Computed values

Formula, System, Theory, Remark, Result
intermediate state of parallel-stacked bilayer GaSe midway between the AbbA BccB and AbbA CaaC configurations, "strain: +4% biaxial, stacking order: bottom → top, anions: uppercase", DFT-LDA, not checked against measurements, sliding energy measured from the AbbA BccB registry 20.15 meV per unit cell; vertical separation between the closest atomic planes of neighboring layers 3.152 Å
a bilayer of GaSe-type GaInTe2 (Te-In-Ga-Te from the bottom) on GaSe-type GaInTe2 (Te-Ga-In-Te from the bottom) with its upper layer shifted 5/12 of the cell's long diagonal from AbbA AbbA stacking, "sites lettered from the bottom, anions in capitals, AbbA BccB is at 1/3", r2SCAN+rVV10, not checked against measurements, sliding energy measured from the AbbA BccB registry 10.57 meV per unit cell; vertical separation between the closest atomic planes of neighboring layers 3.516 Å; electrostatic potential step Δφ across the slab (vacuum above minus below) -16.2 mV
bilayer of GaSe-type Ga2SSe (Se-Ga-Ga-S from the bottom) on GaS in AbbA CaaC stacking, "stacking written from the bottom layer up, anion sites capitalized, lattice mismatch fully accommodated by strain", rev-vdW-DF2, not checked against measurements; sensitive to the choice of valence shells, sliding energy measured from the AbbA BccB registry -3.16 meV per unit cell; vertical separation between the closest atomic planes of neighboring layers 3.181 Å